We ran ωB97X-D3(BJ) on gaseous Cu(thd) (name: (2,2,6,6-tetramethyl-3,5-heptanedionato)copper) and found that its r(Cu-O) (center to ligand) is 1.909 angstrom and its O–Cu–O angle is 111 degrees.
We ran RPBE//r2SCAN+rVV10 on the reaction Si3H8(g) → Si2H5* + SiH3* (dissociative adsorption) at two neighbouring rebonded atoms at a step's foot (bare Si and bare Si) on otherwise H-covered Si(001)-(2×1) with SB steps (rebonded) (cell cross-section 4.73 nm² parallel to the surface) (remark: not checked against measurements) and found that its energy of adsorption before reaction, with negative values for bound states is 0.29 eV and its reaction energy from separated reactants to product is -1.97 eV.
When the Si-N hydrolysis reaction, assisted by H2PO4⁻, in aqueous etching of silicon nitride (modeled as a Si(NHSiH3)2F-NHSiH3 cluster) (explicit solvation by 3 further H2O, 1 mol dm⁻³ etchant, by an associative mechanism) is calculated with PBE0-D3(BJ)/SMD//B3LYP-D4 (remark: this method missed its lab check), the G(INT3, adduct) − G(separated reactants) at 25 °C is 7.1 kJ mol⁻¹, the relative Gibbs energy of intermediate 4 (adduct, 25 °C, separated reactants taken as zero) is 12.0 kJ mol⁻¹, the fourth transition-state free energy with respect to infinitely separated reactants (silicon–nitrogen bond cleavage, 25 °C) is 20.4 kJ mol⁻¹ and the G(product complex) − G(separated reactants) at 25 °C is -0.4 kJ mol⁻¹.
When a Ga atom (neighbours O at 1.85, 1.87, 1.96 and 2.24 Å; nearest metal Ga at 2.89 Å; 1.81 Å from the defect) with the most spin in its sphere at an O vacancy (charge +1; the missing O was bonded to 2 Ga and 1 Zn; nearest metals Ga at 1.8 Å, Ga at 1.9 Å, Zn at 2.6 Å, Ga at 3.5 Å and Ga at 3.8 Å) in a-Ga-Zn-O (cation ratio Ga:Zn = 1:1) is calculated with LAK on r2SCAN geometries (remark: a learned potential made the glass; this form is never the stable one in HSE06), the s-projected atomic spin population (PAW sphere) is 0.064 electrons, the np↑ − np↓ within the atomic PAW sphere is 0.077 electrons and the l = 2 spin population in the atom's PAW augmentation sphere is 0.007 electrons.
We ran harmonic transition-state theory on r2SCAN+rVV10//rev-vdW-DF2 on the reaction Ru(tmm)(CO)3* + O* → Ru(CO)3* + CH2C(CH2)CH2O* on Ru(0001) (tmm: trimethylenemethane) (remark: the same calculation in rev-vdW-DF2 missed its lab check on barriers; DFT didn't follow the whole path) and found that its log10 of the site-normalized forward rate constant in s⁻¹ at unit coverages, 200 °C is -7.6, its log10 of the site-normalized forward rate constant in s⁻¹ at unit coverages, 300 °C is -4.0, its log10 of the site-normalized forward rate constant in s⁻¹ at unit coverages, 400 °C is -1.4 and its log10(k_rev/s⁻¹) at 300 °C, per site at unit coverages is -2.7.
When a Ga atom (bonded to 4 O; 3.24 Å from the defect) at an O vacancy (charge 0; the missing O was bonded to 2 In and 1 Zn; nearest metals Zn at 1.7 Å, In at 1.8 Å, In at 2.3 Å, Ga at 3.2 Å and Ga at 3.2 Å) in a-InGaZnO4 (cooling rate 270 K/ps) is calculated with LAK on r2SCAN geometries (remark: such values missed their lab check; a learned potential made the glass), the ⁷¹Ga C_Q is 21.6 MHz.
When a Ga atom (bonded to 4 O; 2.31 Å from the defect) at an O vacancy holding one H (charge +1; as H on metal; the missing O was bonded to 1 In and 3 Ga; nearest metals Ga at 1.6 Å, Ga at 2.3 Å, In at 2.4 Å, Ga at 2.5 Å and Ga at 3.1 Å) in amorphous In-Ga-Zn oxide (In:Ga:Zn = 1:3:2) is calculated with r2SCAN (remark: not checked against measurements; a learned potential made the glass; without the cell's charged background, about 0.2 eV higher per unit of positive charge; with the core hole its sign may differ), the initial-state Ga 1s core-level binding energy shift relative to the Ga average in the defect-free film is 0.37 eV and the defect-induced initial-state shift in the Ga 1s binding energy of the same atom is 0.43 eV.
When Se_Cu at the (111) extrinsic stacking fault in cubic copper in Fm-3m is calculated with r2SCAN (remark: not checked against measurements), the E_seg at the site nearest the fault plane, negative for binding is -0.161 eV.
We ran PBEsol ΔSCF on HSE06 geometries on an O atom (bonded to 2 Si at 1.61 to 1.67 Å with an angle of 125°; 2.3 Å from the defect's centre; 0.8 Å into the amorphous Si3N4 from the interface) at a Si dangling bond (backed by two N and one O) with added Cl (charge 0; 0.1 Å into the amorphous SiO2 from the interface) in a stack of Si3N4 with an overlayer of SiO2 (remark: atoms' shifts narrowly missed their lab check; one small model of the interface) and found that its O 1s core-level shift relative to the same atom in the defect-free structure is 0.27 eV, its contribution of initial-state effects to the oxygen 1s XPS shift compared with the same atom without the defect is 0.29 eV and its final-state relaxation contribution to the O 1s BE shift vs. the same atom with no defect is -0.02 eV.
When the reaction O-[C3H9Si]* + MoO2Cl2 → O-MoOCl2(O[C3H9Si])* at a full inhibitor layer of (dimethylamino)trimethylsilane (bound by SiMe3(NMe2) + H* → SiC3H9* + C2H7N; 3.9 per nm²) on amorphous Ta2O5 with 4.7×10¹⁴ OH/cm² (cell footprint 1.27 nm²) is calculated with optB88-vdW//r2SCAN+rVV10 (remark: not checked against measurements; one patch of a glass that a learned potential made; the slab has a lower form), the TS energy relative to separated reactants is 1.89 eV, the Ea from the adsorbed state is 2.42 eV and the E(adsorbed products) − E(separated reactants) is 0.38 eV.
When an isolated slab with 5 metal-atom layers built from bulk P21/c HfO2 in the (111) orientation (surface loading of 3 NH3 for every 49 Å² of each face) is calculated with one-shot HSE06 on r2SCAN+rVV10 orbitals and geometries (remark: this method missed its lab check; sensitive to the arrangement of H; the k-mesh can miss a band edge), the ionization energy (IE) from the bulk VBM to the mean vacuum level of the two faces is 5.21 eV.
We ran ωB97M-V//PBE0-D3(BJ) in PySCF on the gas-phase reaction TaCl4(NEtMe) → TaHCl4 + MeN=CHMe (remark: not checked against measurements; the saddle lies below the separated products) and found that its Δ‡H at 298 K (one step) is 153.0 kJ mol⁻¹.
When nitrogen-deficient layered hexagonal Al0.67Sc0.33N (no buckling allowed) with Be at a cation fraction of 18.8% compensated by vacancies at 6.25% of the nitrogen positions (no applied stress, one SQS realization with cell contents Al23Sc16Be9N45) is calculated with PBEsol (remark: not checked against measurements), the energy relative to the wurtzite phase is 47.7 meV per formula unit.
We ran RPBE on the asymmetric 54.0° grain boundary (-2 -11 8)/(-4 -1 2) (Σ63) in bcc Mo (remark: not checked against measurements) and found that its grain-boundary energy γGB is 1.8 J/m².
We ran r2SCAN on polar orthorhombic (Pca21) ZrO2 with Lu on 6.25% of the cation sites and compensating vacancies on 1.56% of the O sites ((111) film at +2% biaxial strain, one quasi-random Zr30Lu2O63 cell, single domain, axis 1 the long one and 3 along the polarization as counted from fluorite) (remark: not checked against measurements) and found that its d33,eff of a clamped film along the film normal is 1.43 pm/V.
When the reaction Ti-O + H2O → Ti-OH + H-O of one molecule with one Ti-O bond in amorphous TiO2 (at one 1.92 Å bond picked as typical, with the attacked Ti bonded to 6 O, and the leaving O to 3 Ti at angles of 97° and 155° to the bond) is calculated with r2SCAN+rVV10 (remark: a learned potential made the glass; other bonds change too), the zero-point shift in the energy of the molecular precursor state at the bond (free gas and empty glass as reference) is 0.10 eV.
We ran ωB97M-V//r2SCAN+rVV10 on the reaction C4H7O2* + H* → C3H8 + CO2* at a full inhibitor layer of butanoic acid (bound by nPrCOOH + OH* → C4H7O2* + H2O; 3.4 per nm²) on amorphous SiO2 with 4.1×10¹⁴ OH/cm² (cell footprint 1.45 nm²) (remark: r2SCAN+rVV10 missed its lab check on layers' densities and losses; one patch of a glass that a learned potential made; the gaseous product is hardly bound there; the slab has a lower form) and found that its reaction energy to the adsorbed products is 2.73 eV.
When the entrance complex for the HfF3 + SiH3F abstraction channel of the gas-phase HfF4 + SiH3 reaction (multiplicity = 2) is calculated with PW6B95-D3(BJ)//ωB97X-D3(BJ) (remark: not checked against measurements; strong spin-orbit coupling is left out), the relative enthalpy at 298 K (vs. separated reactants) is -18.6 kJ mol⁻¹.
We ran ωB97M-V//ωB97X-D3(BJ) on the gas-phase protolysis Al(N(CH3)2)3 + HCl → Al(N(CH3)2)2Cl + HN(CH3)2 and found that its ΔH of reaction at 298 K is -80.7 kJ mol⁻¹, its reaction free energy ΔG at 100 °C and 1 bar is -95.8 kJ mol⁻¹, its reaction free energy ΔG at 200 °C and 1 bar is -99.8 kJ mol⁻¹, its reaction free energy ΔG at 300 °C and 1 bar is -103.8 kJ mol⁻¹ and its reaction free energy ΔG at 400 °C and 1 bar is -107.6 kJ mol⁻¹.
When the gas-phase reaction SbCl3(NCMe) → SbCl3 + MeCN (NCMe: acetonitrile) is calculated with PBE0-D3(BJ) (remark: not checked against measurements; a ligand is only loosely held), the ΔH_diss(298 K) of the bond is 30.0 kJ mol⁻¹ and the ΔS of reaction at T = 298 K and p = 1 bar is 117 J/(mol K).
When tetragonal (P42/nmc) HfO2 with Y on 6.25% of the cation sites and Ta on 6.25% of the cation sites (clamped to the polar phase's (001) plane at 0% biaxial strain, in its own lowest orientation, one quasi-random Hf28Y2Ta2O64 cell) is calculated with PBEsol (remark: not checked against measurements; the tetragonal cell is distorted, and is tetragonal only on average), the direction-averaged optical permittivity is 5.13.
We ran LAK on r2SCAN geometries on an H atom (of a hydroxyl; nearest O at 0.981 and 1.87 Å; its O has Ga at 1.92 Å (which has 4 O), Ga at 1.99 Å (5 O)) at interstitial H (charge +1; as a hydroxyl; nearest metals Ga at 2.4 Å, Ga at 2.4 Å, Ga at 2.7 Å, Ga at 2.8 Å and Ga at 3.2 Å) in amorphous In-Ga-Zn-O (In:Ga:Zn = 1:2:1) (remark: such values missed their lab check, which had only other elements; a learned potential made the glass; includes a lasting rearrangement of the glass) and found that its nuclear quadrupole coupling constant C_Q of ²H is 0.241 MHz and its η (EFG) is 0.10.
We ran r2SCAN on nitrogen incorporated in place of oxygen in an amorphous oxide of In, Ga and Zn in the atomic ratio 3:1:1 (Fermi level at the conduction-band minimum, relative to ½N2 and ½O2) (remark: a learned potential made the glass; not checked against measurements, and a related check on crystals missed; a single hole may be bound too weakly) and found that its standard deviation of the formation energy over sites, charge state 0 is 0.27 eV.
When the gas-phase reaction Fe(iPr-amd)2 + H2O → Fe(OH)(iPr-amd) + HiPr-amd (iPr-amd: N,N'-diisopropylacetamidinato) is calculated with ωB97M(2)//PBE0-D3(BJ) (remark: not checked against measurements), the enthalpy change of the reaction at 298 K is 51.6 kJ mol⁻¹.
When substitutional S on the Ru sublattice at the Σ7 (321)/[-111] STGB in CsCl-type RuAl (one segregated atom for every 1.00 nm² of boundary) is calculated with RPBE (remark: not checked against measurements), the Δ(2γ_int) per solute atom in the Rice-Wang model, solute at its most stable site on either fracture surface (negative = embrittling) is -2.01 eV.
When an isolated slab with 8 metal-atom layers built from bulk P21/c Hf0.5Zr0.5O2 in the (-101) orientation (Hf and Zr on alternating planes, each surface covered with 1 NH3 per 35 Å² cell) is calculated with r2SCAN+rVV10 (remark: not checked against measurements; the lowest empty level may be a vacuum state; sensitive to the arrangement of H; the k-mesh can miss a band edge), the EA (average of both surfaces) is 0.59 eV and the theoretical energy band gap (counting any surface states) is 3.8 eV.
We ran ωB97X-D3(BJ) on gaseous MoEtCl3 (name: trichloro(ethyl)molybdenum) and found that its Hirshfeld charge on Mo is 0.62 e, its Hirshfeld partial charge on the ethyl (Et) ligand is -0.08 e, its Hirshfeld charge on each Cl atom is -0.18 e, its spin population (Hirshfeld) of the molybdenum atom is 1.62, its Hirshfeld ρ_spin(C₂H₅) is 0.05 and its Hirshfeld spin population on each Cl atom is 0.11.
We ran HSE06 on r2SCAN geometries on a Ga atom (neighbours O at 1.89, 1.90, 1.91, 1.95 and 1.99 Å; nearest metal Ga at 2.85 Å; 4.05 Å from the defect) at an O vacancy (charge +1; the missing O was bonded to 3 Ga; nearest metals Ga at 1.7 Å, Ga at 1.7 Å, Ga at 2.5 Å, Ga at 3.1 Å and Ga at 3.1 Å) in non-crystalline Ga2O3 (remark: not checked against measurements; a learned potential made the glass; this method's Ga and In couplings were 30 to 70% too small in two measured radicals; the isotropic part lacks core polarization; this form is never the stable one in HSE06) and found that its ⁶⁹Ga Fermi-contact hyperfine constant is 45.5 MHz, its smallest-magnitude principal component of the ⁶⁹Ga HFC tensor is 43.6 MHz, its ⁶⁹Ga hyperfine coupling Ayy (intermediate-magnitude principal value) is 43.9 MHz and its principal ⁶⁹Ga hyperfine coupling constant of largest magnitude is 49.0 MHz.
We ran transition-state theory on rev-vdW-DF2//r2SCAN+rVV10 on the reaction MoO2Cl2 → MoO2Cl* + Cl* at a full inhibitor layer of trimethoxy(propyl)silane (bound by Si(nPr)(OMe)3 → SiC5H13O2* + CH2O* + ½ H2; 2.0 per nm²) on clean (110) surface of tungsten (1.48 nm² supercell, gas pressure 10 Pa) (remark: not checked against measurements; the adsorbed precursor is ionized, so this holds only at about one per cell; the inhibitors move aside, over an unknown barrier; with estimated vibrations) and found that its log10 of the site-normalised forward rate (s⁻¹) at 400 °C, reverse step neglected is 4.2.
We ran r2SCAN on the Shockley partial with its Burgers vector at 90° to the dislocation line in cubic aluminium arsenide in F-43m (Burgers vector 1/6⟨112⟩, line along ⟨110⟩, glide plane (111), core structure: glide set, with the double-period reconstruction, dipole array with cores 20 Å apart) (remark: not checked against measurements) and found that its shortest Al-As bond length at the As core is 2.39 angstrom, its largest Al–As bond distance at the As core is 2.56 angstrom and its d(As-As) at the As core is 2.51 angstrom.
When orthorhombic ScAlGe in Cmcm (r2SCAN-relaxed structure, a < c < b) is calculated with r2SCAN + Boltzmann transport with a constant mean free path (remark: not checked against measurements), the orbital magnetoresistance with the field perpendicular to the current (three-axis average, field × mean free path = 100 T nm) is 1.3 %, the orbital magnetoresistance with the field perpendicular to the current (three-axis average, field × mean free path = 1000 T nm) is 36 %, the longitudinal orbital MR ratio [ρ(B) − ρ(0)]/ρ(0) at Bℓ = 100 T nm, three-axis mean is 0.51 % and the longitudinal orbital MR ratio [ρ(B) − ρ(0)]/ρ(0) at Bℓ = 1000 T nm, three-axis mean is 15 %.
When the V_Rh–N complex in orthorhombic rhodium monosilicide in Pnma (N coordination: 3 Si + 1 Rh, incl. E_f of the Rh vacancy, μ_N from N2(g), μ_Rh from elemental Rh) is calculated with PBEsol on rescaled r2SCAN geometries (remark: not checked against measurements), the E_sol (no ZPE) is 2.76 eV and the solution energy including r2SCAN zero-point energy is 2.79 eV.